Relaxed structures from a DFT study of interstitial H near the interface of Si3N4 on GaN(1-100)

They can include metastable forms and reference structures, such as a clean host or a free molecule. Learned potentials proposed many of the starting structures, and made any amorphous part.

A periodic cell (Ga80H19N150Si50, charge +1), relaxed in HSE06:
299
Lattice="12.7344 0 0 0 10.3688 0 -0.7444 -0.0573 24.4299" pbc="T T T"
Ga 4.687 2.422 0.457
Ga 10.944 2.442 0.537
Ga 7.792 2.598 0.46
N 4.561 4.471 0.527
N 1.425 9.603 0.602
Ga 1.469 2.521 0.686
N 10.836 4.458 0.749
N 1.304 4.564 0.69
N 7.699 4.612 0.7
N 10.848 9.693 0.691
N 4.736 9.699 0.838
Ga 1.283 7.683 0.919
Ga 10.84 7.726 0.933
Ga 4.56 7.756 0.939
Ga 7.72 7.716 0.968
N 7.773 9.653 0.978
N 9.342 1.951 1.541
Ga 12.54 10.33 1.527
N 3.099 1.927 1.597
N 12.547 1.916 1.556
N 6.254 1.988 1.566
Ga 2.96 5.135 1.584
Ga 3.035 10.336 1.639
Ga 9.357 0.012 1.74
Ga 6.112 5.132 1.692
Ga 9.286 5.14 1.745
Ga 12.45 5.143 1.697
Ga 6.224 0.051 1.792
N 2.919 7.086 1.75
N 6.108 7.067 1.837
N 12.422 7.102 1.847
N 9.29 7.077 1.877
Ga 12.525 2.54 3.444
Ga 9.343 2.557 3.45
N 2.974 4.513 3.439
N 12.531 9.717 3.42
Ga 3.026 2.559 3.452
Ga 6.184 2.57 3.455
N 6.132 4.509 3.508
N 9.311 4.496 3.547
N 12.497 4.492 3.51
N 2.98 9.698 3.467
Ga 2.942 7.733 3.574
Ga 6.134 7.751 3.625
Ga 12.482 7.758 3.624
N 6.168 9.715 3.581
N 9.36 9.715 3.552
Ga 9.316 7.752 3.651
N 1.404 1.931 4.367
N 4.595 1.931 4.407
N 7.763 1.933 4.406
N 10.94 1.926 4.391
Ga 1.375 5.139 4.409
Ga 4.54 5.154 4.434
Ga 1.38 10.346 4.384
Ga 4.556 10.348 4.443
Ga 10.965 10.346 4.427
Ga 10.915 5.142 4.465
Ga 7.721 5.153 4.466
N 1.357 7.098 4.481
N 4.527 7.107 4.493
N 7.717 7.104 4.527
N 10.907 7.098 4.532
Ga 7.765 10.353 4.472
Ga 1.39 2.559 6.239
N 1.379 9.701 6.227
Ga 4.576 2.57 6.263
Ga 7.752 2.566 6.27
Ga 10.938 2.553 6.261
N 1.384 4.511 6.254
N 4.555 4.521 6.271
N 7.727 4.514 6.292
N 10.916 4.503 6.295
Ga 1.367 7.741 6.306
Ga 7.725 7.748 6.345
Ga 10.911 7.738 6.347
Ga 4.544 7.752 6.321
N 4.547 9.709 6.267
N 7.755 9.704 6.283
N 10.956 9.698 6.262
Ga 6.151 -0.015 7.166
N -0.193 1.918 7.186
N 2.978 1.934 7.184
N 6.16 1.941 7.207
N 9.348 1.923 7.192
Ga -0.211 5.135 7.197
Ga 9.316 5.141 7.227
Ga 2.968 5.154 7.206
Ga 6.141 5.16 7.224
N -0.22 7.091 7.22
N 2.953 7.108 7.223
N 6.129 7.114 7.244
N 9.311 7.095 7.247
Ga -0.19 10.332 7.189
Ga 2.954 10.347 7.178
Ga 9.357 10.337 7.174
Ga -0.188 2.535 9.049
Ga 2.985 2.583 9.033
Ga 9.348 2.553 9.049
N -0.207 4.487 9.033
Ga -0.239 7.725 9.045
Ga 2.955 7.756 9.047
N -0.178 9.682 9.025
N 2.963 9.712 9.01
N 6.153 9.726 8.976
N 9.348 9.681 8.983
Ga 6.165 2.592 9.065
N 2.986 4.533 9.052
N 6.147 4.536 9.062
N 9.297 4.501 9.065
Ga 9.289 7.726 9.079
Ga 6.134 7.769 9.076
Ga 4.569 0.033 9.871
Ga 7.759 -0.017 9.871
Ga 10.914 5.096 9.948
N 10.896 7.05 9.943
Ga 10.938 10.29 9.908
N 1.421 1.91 9.993
N 7.764 1.947 9.995
N 10.951 1.877 9.969
N 4.556 1.993 10.008
Ga 1.381 5.134 9.961
Ga 4.578 5.177 10.014
Ga 7.712 5.156 10.042
N 1.354 7.095 9.95
N 4.536 7.129 9.985
N 7.696 7.108 10.039
Ga 1.401 10.323 9.992
N 7.761 9.688 11.639
N 4.616 9.781 11.645
N 10.95 9.59 11.691
Ga 1.461 2.528 11.834
Ga 10.975 2.462 11.823
N 10.904 4.404 11.755
N 1.408 4.472 11.786
Ga 10.838 7.647 11.765
Ga 1.299 7.738 11.754
Ga 4.487 7.825 11.784
Ga 7.799 2.599 11.855
Ga 4.57 2.674 11.87
N 4.611 4.621 11.884
N 7.66 4.552 11.907
Ga 7.654 7.766 11.893
N 1.436 9.696 11.857
Ga 6.229 0.05 12.541
N 6.176 1.97 12.645
N -0.296 6.967 12.645
Ga 9.361 10.15 12.617
Ga -0.233 4.968 12.704
N 2.856 7.106 12.711
Ga -0.227 10.251 12.744
N 9.384 1.742 12.789
N -0.094 1.859 12.753
Ga 9.334 4.965 12.784
Ga 2.946 5.171 12.761
N 9.272 6.947 12.767
Ga 3.139 10.337 12.765
N 6.002 7.376 12.939
N 3.036 1.934 12.984
Ga 6.122 5.305 13.037
H 6.17 2.147 13.65
N 3.845 9.172 14.145
H 11.976 9.882 14.14
Si 2.674 7.987 14.231
N 8.969 9.207 14.206
Si -0.297 7.429 14.31
Si 5.458 8.56 14.35
N 9.303 3.89 14.371
N -0.301 4.057 14.353
N 3.17 4.356 14.419
Si 9.279 7.55 14.439
N 6.375 9.976 14.37
Si 9.584 2.201 14.504
Si -0.107 2.394 14.452
Si 2.914 2.672 14.644
N 1.061 8.456 14.629
N 6.018 5.01 14.994
N 10.88 7.514 14.966
N 11.17 1.789 15.124
Si 7.881 10.048 15.181
N 1.401 2.154 15.399
H 11.175 0.855 15.514
Si 4.476 4.439 15.525
N 0.278 6.306 15.456
N 8.423 6.329 15.492
N 8.587 1.238 15.625
N 2.878 7.158 15.699
N 4.27 2.668 15.812
Si -0.366 4.833 15.849
N 5.579 7.59 15.759
Si 9.176 4.692 15.85
H 10.932 7.279 15.949
Si 6.761 6.318 16.027
Si 1.279 7.463 16.105
H 7.328 3.528 16.449
N 10.773 4.855 16.517
N 7.698 9.057 16.546
Si 4.2 7.133 16.692
H 6.727 8.789 16.67
N 2.221 0.131 16.933
N 8.249 3.569 16.882
N 4.268 5.388 16.991
Si 1.606 1.776 17.13
H 1.576 4.858 17.11
N 0.642 4.484 17.229
Si 8.648 1.893 17.284
Si 4.43 2.251 17.464
N 0.81 8.041 17.594
H 9.905 9.8 17.596
N 6.613 6.277 17.899
Si 8.527 9.483 17.948
Si 1.027 9.741 17.874
N 4.773 0.618 18.04
N 12.039 9.955 17.956
N 2.846 2.539 18.137
Si 10.853 5.349 18.121
N 3.831 8.12 18.085
Si 3.429 9.858 18.112
Si 5.38 5.11 18.247
N 7.732 0.684 18.302
N 0.248 1.995 18.312
N 10.096 2.124 18.28
N 5.606 3.304 18.253
N 10.905 7.041 18.307
Si 12.079 8.216 18.469
Si 11.479 1.052 18.71
Si 0.352 3.708 18.721
H 2.344 6.193 18.832
Si 6.209 0.29 19.025
N 9.33 5.141 18.978
N 8.463 8.092 18.964
N 11.569 4.231 19.245
Si 6.861 7.526 19.272
N 2.077 9.885 19.283
Si 9.953 3.528 19.408
Si 9.535 6.853 19.39
Si 3.421 7.001 19.398
N 6.038 9.021 19.404
N 4.763 5.863 19.704
Si 2.797 3 19.795
Si 5.787 2.785 19.913
N 1.568 4.199 19.912
H 7.496 4.363 19.899
N -0.161 8.36 20.086
H 5.354 8.948 20.152
N 11.025 0.451 20.358
H 1.894 0.941 20.476
N 6 1.191 20.508
N 4.301 3.296 20.529
Si 1.463 8.887 20.524
N 6.943 3.858 20.595
N 2.802 7.81 20.803
N 9.444 2.838 20.933
H 12.066 3.365 20.948
N 2.183 1.786 20.999
N 9.97 6.894 21.01
N 6.877 7.24 21.001
Si 4.801 4.841 21.123
H 10.671 6.179 21.217
Si 11.859 9.51 21.165
H 7.065 6.291 21.286
Si 10.6 1.701 21.546
N -0.627 2.508 21.491
Si 1.756 5.011 21.465
H 2.984 1.513 21.59
N 0.693 9.819 21.781
Si 8.016 3.241 21.884
N 3.357 5.249 21.88
Si 0.902 2.335 22.188
Si 5.885 1.015 22.294
N 1.159 6.39 22.369
Si 9.783 7.829 22.392
Si 6.943 8.275 22.445
H 11.555 3.904 22.467
Si 2.635 7.435 22.502
N 10.985 9.058 22.536
N 1.232 3.914 22.637
N 8.521 9.038 22.648
N 5.582 4.861 22.693
N 5.742 9.601 22.671
N 7.108 2.111 22.908
N 8.45 4.608 22.857
N 11.459 4.838 22.859
N 2.679 9.176 23.085
N 10.145 1.324 23.188
N 4.385 1.265 23.252
Si 0.332 5.197 23.44
Si 4.08 5.302 23.445
Si 9.839 10.023 23.391
Si 1.209 10.068 23.379
Si 7 5.342 23.531
Si 4.175 9.922 23.518
N 1.024 1.387 23.561
Si 9.956 5.157 23.583
N 6.903 7.038 23.647
N 9.903 6.819 23.732
N 3.754 6.935 23.686
H -0.003 6.772 24.105
H 6.974 9.854 24.425

A periodic cell (Ga80H19N150Si50, charge +1), relaxed in HSE06:
299
Lattice="12.7344 0 0 0 10.3688 0 -0.7444 -0.0573 24.4299" pbc="T T T"
Ga 4.687 2.416 0.455
Ga 10.945 2.439 0.535
Ga 7.791 2.594 0.458
N 4.562 4.466 0.526
N 1.431 9.604 0.603
Ga 1.472 2.517 0.654
N 10.834 4.456 0.75
N 1.301 4.565 0.689
N 7.696 4.609 0.698
N 10.845 9.692 0.69
N 4.734 9.692 0.838
Ga 1.282 7.683 0.913
Ga 10.839 7.724 0.931
Ga 4.559 7.752 0.94
Ga 7.718 7.713 0.966
N 7.771 9.651 0.976
N 9.342 1.949 1.539
N 12.551 1.916 1.547
Ga 12.543 10.331 1.521
N 3.097 1.927 1.592
N 6.255 1.987 1.57
Ga 2.956 5.131 1.581
Ga 3.034 10.337 1.637
Ga 9.355 0.01 1.739
Ga 6.111 5.128 1.691
Ga 9.284 5.138 1.743
Ga 12.45 5.141 1.694
N 2.917 7.083 1.75
Ga 6.221 0.049 1.789
N 6.108 7.064 1.838
N 12.421 7.101 1.845
N 9.288 7.076 1.876
Ga 12.527 2.539 3.435
Ga 3.025 2.558 3.445
Ga 9.343 2.556 3.447
N 2.973 4.512 3.438
N 12.531 9.717 3.417
Ga 6.183 2.569 3.454
N 6.132 4.508 3.508
N 9.31 4.495 3.546
N 12.496 4.491 3.509
N 2.98 9.697 3.467
Ga 2.941 7.733 3.571
Ga 6.133 7.75 3.624
Ga 9.316 7.751 3.649
Ga 12.482 7.758 3.62
N 6.168 9.714 3.58
N 9.358 9.714 3.551
N 1.403 1.931 4.365
N 4.594 1.931 4.405
N 7.763 1.932 4.407
N 10.941 1.926 4.388
Ga 1.375 5.139 4.405
Ga 4.539 5.153 4.431
Ga 1.38 10.346 4.38
Ga 4.555 10.348 4.44
Ga 10.966 10.346 4.423
Ga 10.915 5.141 4.461
Ga 7.721 5.153 4.464
N 1.356 7.098 4.48
N 4.526 7.107 4.493
N 7.716 7.104 4.528
N 10.907 7.097 4.531
Ga 7.764 10.352 4.47
Ga 1.39 2.559 6.234
N 1.379 9.702 6.226
Ga 4.575 2.571 6.259
Ga 7.752 2.567 6.268
Ga 10.939 2.554 6.256
N 1.384 4.512 6.253
N 4.555 4.522 6.27
N 7.726 4.514 6.292
N 10.916 4.504 6.294
Ga 1.366 7.742 6.303
Ga 7.725 7.749 6.344
Ga 10.911 7.739 6.344
Ga 4.543 7.753 6.319
N 4.547 9.709 6.267
N 7.754 9.704 6.283
N 10.956 9.699 6.261
Ga 6.151 -0.013 7.164
N -0.193 1.919 7.185
N 2.977 1.935 7.183
N 6.159 1.942 7.206
N 9.349 1.924 7.191
Ga -0.211 5.136 7.194
Ga 9.316 5.142 7.224
Ga 2.968 5.155 7.203
Ga 6.14 5.16 7.221
N -0.221 7.092 7.22
N 2.953 7.11 7.223
N 6.129 7.115 7.244
N 9.311 7.096 7.247
Ga -0.19 10.333 7.186
Ga 2.953 10.348 7.176
Ga 9.357 10.338 7.171
Ga -0.188 2.537 9.045
Ga 2.985 2.585 9.03
Ga 9.349 2.555 9.045
N -0.207 4.489 9.032
Ga -0.239 7.727 9.043
Ga 2.954 7.758 9.046
N -0.178 9.684 9.024
N 2.962 9.714 9.01
N 6.152 9.727 8.976
N 9.348 9.683 8.983
Ga 6.165 2.594 9.062
N 2.986 4.535 9.051
N 6.147 4.538 9.061
N 9.297 4.503 9.065
Ga 9.29 7.728 9.079
Ga 6.134 7.771 9.074
Ga 4.568 0.035 9.871
Ga 7.758 -0.015 9.868
Ga 10.915 5.099 9.946
N 10.897 7.053 9.946
Ga 10.938 10.293 9.905
N 1.421 1.912 9.992
N 7.764 1.949 9.993
N 10.951 1.88 9.967
N 4.556 1.995 10.007
Ga 1.381 5.136 9.958
Ga 4.578 5.179 10.011
Ga 7.711 5.159 10.039
N 1.353 7.097 9.952
N 4.535 7.132 9.986
N 7.696 7.11 10.039
Ga 1.4 10.326 9.99
N 7.76 9.691 11.637
N 4.615 9.784 11.647
N 10.951 9.594 11.69
Ga 1.462 2.533 11.83
Ga 10.975 2.467 11.819
N 10.905 4.409 11.755
N 1.408 4.478 11.785
Ga 1.297 7.742 11.754
Ga 10.84 7.65 11.767
Ga 4.487 7.828 11.782
Ga 7.799 2.602 11.852
Ga 4.571 2.677 11.866
N 4.61 4.626 11.883
N 7.659 4.555 11.906
Ga 7.654 7.769 11.892
N 1.436 9.699 11.859
Ga 6.229 0.054 12.54
N 6.176 1.974 12.644
Ga 9.36 10.154 12.613
Ga -0.233 4.974 12.704
N -0.294 6.974 12.658
N 2.854 7.112 12.715
Ga -0.229 10.257 12.74
Ga 3.139 -0.028 12.764
N 9.385 1.745 12.786
N -0.093 1.864 12.751
Ga 9.333 4.968 12.782
Ga 2.946 5.175 12.759
N 9.272 6.95 12.768
N 6 7.381 12.94
N 3.037 1.938 12.982
Ga 6.122 5.308 13.035
H 6.17 2.151 13.648
H 11.984 9.882 14.138
Si 2.671 7.992 14.233
N 3.841 9.179 14.154
N 8.968 9.21 14.202
Si -0.301 7.435 14.324
Si 5.458 8.564 14.349
Si -0.104 2.399 14.448
N 9.304 3.893 14.367
N -0.288 4.064 14.354
N 3.169 4.361 14.417
Si 9.277 7.554 14.439
N 6.374 9.98 14.371
Si 9.585 2.204 14.5
Si 2.917 2.676 14.64
N 1.06 8.459 14.649
N 6.017 5.015 14.993
N 10.875 7.521 14.975
N 11.172 1.795 15.12
Si 7.882 10.052 15.178
N 1.406 2.151 15.394
H 11.177 0.86 15.507
Si 4.476 4.442 15.523
N 0.264 6.316 15.484
N 8.423 6.33 15.491
N 8.59 1.24 15.623
N 2.879 7.154 15.698
N 4.268 2.673 15.812
Si 9.176 4.692 15.848
N 5.578 7.595 15.761
Si -0.364 4.828 15.855
Si 6.762 6.319 16.027
H 10.921 7.266 15.953
Si 1.285 7.459 16.115
H 7.328 3.528 16.453
N 10.774 4.852 16.514
N 7.7 9.057 16.541
Si 4.202 7.128 16.687
H 6.73 8.791 16.667
N 2.225 0.143 16.947
N 8.252 3.57 16.88
N 4.269 5.39 16.992
Si 1.61 1.812 17.131
H 1.585 4.839 17.106
N 0.652 4.459 17.224
Si 8.652 1.894 17.284
Si 4.425 2.269 17.47
N 0.84 8.055 17.618
H 9.906 9.798 17.591
Si 0.999 9.754 17.826
N 6.61 6.279 17.896
Si 8.529 9.481 17.945
N 12.031 9.953 17.948
N 4.782 0.622 18.026
Si 10.852 5.344 18.118
N 3.808 8.13 18.079
Si 3.468 9.856 18.059
N 2.848 2.537 18.15
N 5.616 3.307 18.247
Si 5.382 5.107 18.249
N 7.737 0.683 18.298
N 0.25 1.985 18.307
N 10.098 2.125 18.281
N 10.908 7.039 18.297
Si 12.079 8.212 18.47
Si 11.478 1.057 18.716
Si 0.364 3.706 18.733
H 2.354 6.184 18.804
Si 6.217 0.292 19.026
N 9.333 5.141 18.977
N 8.465 8.09 18.959
N 11.573 4.231 19.237
Si 6.863 7.526 19.27
N 2.061 9.914 19.314
Si 9.96 3.529 19.415
Si 9.537 6.851 19.389
Si 3.42 6.987 19.394
N 6.032 9.02 19.39
N 4.766 5.87 19.703
H 1.992 0.494 19.769
Si 5.795 2.79 19.914
Si 2.776 2.949 19.854
N 1.572 4.201 19.909
H 7.516 4.357 19.893
N -0.177 8.352 20.085
H 5.38 8.954 20.167
N 11.032 0.45 20.358
N 6.002 1.19 20.503
N 4.315 3.301 20.517
N 6.962 3.853 20.588
Si 1.429 8.84 20.571
N 2.788 7.798 20.788
N 9.454 2.839 20.935
N 2.157 1.792 20.975
H 12.067 3.382 20.977
N 9.971 6.896 21.007
N 6.878 7.241 20.997
Si 4.79 4.836 21.12
H 10.666 6.178 21.221
Si 11.843 9.505 21.173
H 7.036 6.287 21.281
H 2.929 1.402 21.519
N -0.619 2.514 21.495
Si 1.75 4.995 21.469
Si 10.618 1.71 21.553
N 0.675 9.77 21.802
Si 8.022 3.238 21.883
N 3.352 5.256 21.879
Si 0.957 2.314 22.131
Si 5.885 1.014 22.297
N 1.155 6.389 22.362
Si 9.77 7.826 22.393
Si 6.937 8.272 22.445
H 11.558 3.895 22.482
Si 2.639 7.416 22.503
N 10.969 9.055 22.537
N 1.218 3.91 22.642
N 8.511 9.037 22.649
N 5.581 4.857 22.686
N 5.739 9.594 22.659
N 7.113 2.108 22.903
N 8.449 4.606 22.857
N 11.453 4.838 22.859
N 2.687 9.166 23.074
N 10.144 1.322 23.188
N 4.409 1.256 23.275
Si 0.329 5.187 23.435
Si 4.081 5.294 23.445
Si 9.83 10.023 23.391
Si 1.22 10.068 23.379
N 1.038 1.382 23.538
Si 6.998 5.337 23.528
Si 4.179 9.917 23.517
Si 9.953 5.154 23.584
N 6.898 7.033 23.644
N 9.894 6.816 23.732
N 3.759 6.927 23.688
H 0.002 6.783 24.096
H 6.974 9.852 24.423

A periodic cell (Ga80H19N150Si50, charge -1), relaxed in HSE06:
299
Lattice="12.7344 0 0 0 10.3688 0 -0.7444 -0.0573 24.4299" pbc="T T T"
H 7.724 9.899 0.01
Ga 4.694 2.442 0.483
Ga 10.958 2.438 0.531
Ga 7.785 2.59 0.467
N 1.458 9.603 0.611
Ga 1.505 2.514 0.653
N 1.332 4.562 0.657
N 7.687 4.605 0.71
N 10.871 9.686 0.704
N 4.635 4.449 0.784
N 10.834 4.453 0.75
Ga 1.327 7.676 0.902
Ga 4.543 7.661 0.899
Ga 10.858 7.716 0.93
N 4.758 9.623 0.866
Ga 7.724 7.709 0.989
N 7.792 9.645 0.995
N 9.357 1.947 1.549
Ga 12.575 10.328 1.511
N 3.106 1.897 1.624
N 12.568 1.915 1.55
N 6.276 1.959 1.605
Ga 2.982 5.129 1.614
Ga 3.062 10.306 1.639
Ga 9.374 0.009 1.739
Ga 9.284 5.131 1.733
Ga 12.478 5.131 1.662
Ga 6.228 0.027 1.796
Ga 6.131 5.139 1.759
N 2.911 7.076 1.813
N 12.445 7.092 1.832
N 6.121 7.071 1.862
N 9.306 7.069 1.885
Ga 12.541 2.537 3.427
Ga 9.353 2.553 3.446
N 12.545 9.711 3.422
Ga 3.035 2.55 3.453
Ga 6.199 2.566 3.464
N 2.97 4.5 3.487
N 12.509 4.49 3.5
N 2.992 9.694 3.493
N 6.164 4.502 3.58
N 9.319 4.494 3.552
Ga 2.951 7.732 3.596
Ga 9.328 7.747 3.65
Ga 12.5 7.749 3.605
Ga 6.137 7.752 3.632
N 6.181 9.711 3.606
N 9.372 9.711 3.56
N 1.407 1.925 4.381
N 4.606 1.928 4.427
N 7.782 1.928 4.426
N 10.955 1.924 4.393
Ga 1.378 5.135 4.415
Ga 4.548 5.144 4.448
Ga 10.929 5.138 4.449
Ga 1.39 10.342 4.383
Ga 4.565 10.348 4.45
Ga 10.981 10.342 4.419
Ga 7.742 5.152 4.487
N 1.357 7.093 4.502
N 4.538 7.1 4.518
N 7.731 7.105 4.54
N 10.923 7.094 4.532
Ga 7.778 10.351 4.475
Ga 1.393 2.556 6.238
N 1.382 9.7 6.238
Ga 4.582 2.569 6.268
Ga 7.762 2.564 6.275
Ga 10.946 2.551 6.254
N 1.382 4.508 6.271
N 4.559 4.518 6.297
N 7.741 4.511 6.318
N 10.923 4.502 6.294
Ga 1.367 7.739 6.311
Ga 4.55 7.749 6.329
Ga 7.733 7.748 6.347
Ga 10.919 7.736 6.339
N 4.553 9.706 6.283
N 7.763 9.703 6.295
N 10.962 9.696 6.265
Ga 6.158 -0.015 7.169
N -0.191 1.916 7.195
N 2.98 1.932 7.193
N 6.168 1.939 7.218
N 9.359 1.921 7.201
Ga -0.21 5.132 7.2
Ga 9.329 5.14 7.231
Ga 2.968 5.152 7.21
Ga 6.148 5.157 7.23
N -0.22 7.089 7.229
N 2.955 7.106 7.232
Ga -0.187 10.331 7.191
Ga 2.957 10.345 7.18
Ga 9.366 10.336 7.175
N 6.138 7.112 7.254
N 9.321 7.094 7.25
Ga 2.983 2.582 9.035
N -0.211 4.484 9.04
Ga -0.241 7.723 9.046
Ga 2.953 7.754 9.049
N -0.181 9.681 9.031
N 2.96 9.711 9.016
N 6.155 9.724 8.982
N 9.349 9.68 8.988
Ga -0.191 2.533 9.052
Ga 6.167 2.591 9.069
Ga 9.351 2.551 9.052
N 2.982 4.53 9.06
N 6.148 4.534 9.071
N 9.299 4.499 9.072
Ga 9.291 7.725 9.077
Ga 6.136 7.768 9.078
Ga 4.568 0.032 9.87
Ga 7.76 -0.018 9.873
N 10.894 7.047 9.943
Ga 10.937 10.289 9.915
N 1.419 1.907 9.996
N 7.766 1.945 10.001
N 10.95 1.875 9.977
N 4.556 1.991 10.009
Ga 1.376 5.131 9.964
Ga 10.912 5.093 9.955
Ga 4.576 5.174 10.015
Ga 7.713 5.153 10.046
N 1.352 7.092 9.95
N 4.535 7.127 9.984
N 7.699 7.105 10.039
Ga 1.397 10.322 9.993
N 7.757 9.685 11.639
N 4.611 9.78 11.642
N 10.944 9.586 11.696
Ga 1.454 2.523 11.838
Ga 10.967 2.456 11.834
N 10.893 4.398 11.757
N 1.398 4.467 11.788
Ga 10.829 7.644 11.762
Ga 1.291 7.735 11.752
Ga 4.481 7.823 11.78
Ga 7.797 2.594 11.864
Ga 4.562 2.669 11.872
N 7.655 4.546 11.908
N 4.603 4.616 11.88
Ga 7.65 7.762 11.893
N 1.427 9.692 11.856
Ga 6.223 0.045 12.542
N 6.17 1.967 12.647
N -0.306 6.96 12.63
Ga 9.354 10.143 12.628
Ga -0.243 4.961 12.708
N 2.849 7.1 12.699
N 9.376 1.732 12.798
N -0.103 1.854 12.753
Ga 9.325 4.956 12.795
Ga 2.938 5.166 12.76
N 9.269 6.941 12.758
Ga -0.232 10.248 12.753
Ga 3.132 10.333 12.764
N 5.997 7.371 12.924
N 3.029 1.928 12.976
Ga 6.111 5.298 13.036
H 6.16 2.142 13.652
N 3.832 9.162 14.132
H 11.966 9.888 14.147
Si 2.66 7.978 14.224
N 8.944 9.191 14.206
N -0.346 4.046 14.346
Si -0.306 7.419 14.295
Si 5.445 8.553 14.342
N 9.283 3.872 14.374
N 3.158 4.347 14.409
Si 9.269 7.537 14.434
N 6.361 9.969 14.367
Si 9.57 2.185 14.523
Si -0.118 2.389 14.459
Si 2.902 2.666 14.646
N 1.048 8.445 14.609
N 6.003 4.995 14.975
N 10.873 7.516 14.952
N 11.159 1.776 15.126
Si 7.863 10.033 15.194
N 1.39 2.155 15.383
N 0.272 6.286 15.416
Si 4.463 4.426 15.521
N 8.409 6.315 15.455
H 11.169 0.867 15.569
N 8.574 1.216 15.64
N 2.859 7.136 15.677
N 5.557 7.567 15.726
N 4.264 2.658 15.798
Si -0.399 4.831 15.843
Si 9.155 4.677 15.855
H 10.928 7.308 15.941
Si 6.752 6.305 16.005
Si 1.26 7.442 16.094
H 7.306 3.51 16.462
N 10.744 4.871 16.517
N 7.665 9.041 16.55
Si 4.182 7.115 16.674
H 6.695 8.77 16.667
N 2.189 0.108 16.87
N 8.235 3.546 16.879
N 4.242 5.371 16.984
Si 1.596 1.753 17.128
H 1.547 4.838 17.096
N 0.605 4.481 17.205
Si 8.618 1.866 17.316
Si 4.409 2.246 17.466
N 0.77 8.014 17.569
H 9.851 9.744 17.665
N 6.625 6.238 17.812
Si 1.006 9.721 17.846
N 12.009 9.935 17.934
N 4.758 0.605 18.014
N 3.822 8.126 18.035
Si 8.461 9.439 17.987
N 2.83 2.524 18.117
Si 10.82 5.349 18.134
Si 3.398 9.864 18.076
N 0.202 1.982 18.243
N 5.6 3.296 18.243
Si 5.397 5.099 18.21
N 7.686 0.654 18.33
N 10.065 2.099 18.295
N 10.868 7.043 18.329
Si 12.061 8.21 18.489
Si 11.471 1.03 18.712
Si 0.321 3.678 18.688
H 2.458 6.129 18.905
N 9.302 5.127 18.99
N 8.359 8.036 18.969
Si 6.148 0.281 19.06
N 11.543 4.212 19.222
N 2.062 9.882 19.209
Si 6.731 7.452 19.324
Si 9.942 3.513 19.426
Si 9.478 6.846 19.402
Si 3.461 7.069 19.405
N 5.974 9.005 19.466
N 4.954 6.039 19.665
Si 2.745 2.943 19.826
N 1.517 4.167 19.84
Si 5.742 2.831 19.94
H 7.535 4.314 19.872
N -0.131 8.393 20.081
H 5.308 8.966 20.236
N 11.04 0.451 20.369
N 5.898 1.216 20.524
N 4.27 3.466 20.461
Si 1.505 8.973 20.524
N 6.981 3.826 20.577
N 2.855 7.929 20.775
N 2.173 1.845 20.982
N 9.464 2.836 20.961
H -0.639 3.343 20.985
N 9.964 6.902 21.008
Si 4.758 4.989 21.098
N 6.923 7.234 21.06
H 10.694 6.211 21.196
Si 11.895 9.517 21.181
Si 1.69 5.026 21.347
H 7.146 6.291 21.344
H 2.871 1.232 21.38
N -0.606 2.502 21.547
Si 10.634 1.705 21.567
N 3.278 5.543 21.667
N 0.716 9.822 21.805
Si 8.015 3.241 21.888
Si 1.002 2.317 22.136
N 1.044 6.403 22.224
Si 5.872 1.009 22.328
Si 2.67 7.209 22.386
Si 9.793 7.831 22.396
H 11.548 3.873 22.491
Si 6.959 8.274 22.477
N 10.996 9.056 22.538
N 1.213 3.953 22.559
N 5.515 4.89 22.665
N 8.536 9.037 22.68
N 5.763 9.582 22.678
N 7.114 2.104 22.913
N 8.409 4.619 22.865
N 11.43 4.818 22.864
H 3.427 3.609 23.112
N 2.731 9.103 23.106
N 10.157 1.316 23.207
N 4.45 1.219 23.356
Si 0.33 5.199 23.362
Si 9.858 10.017 23.401
Si 1.296 10.056 23.375
Si 3.921 4.979 23.469
Si 6.925 5.34 23.529
Si 4.188 9.883 23.541
N 1.106 1.389 23.553
Si 9.931 5.151 23.577
N 9.904 6.814 23.733
N 6.881 7.039 23.677
N 3.53 6.654 23.767
H 0.095 6.799 24.066
